Computed values

When CN(ads) on (Al,Co)-terminated CoAl(110) with preadsorbed Al (14.3 nm⁻²) (slab cell with a surface area of 0.91 nm²) is calculated with rev-vdW-DF2, the shortest C-Al distance (adsorbate C, surface Al) is 2.06 angstrom, the shortest N-Al distance (adsorbate N, surface Al) is 2.02 angstrom and the d(C–N) in the adsorbate is 1.19 angstrom.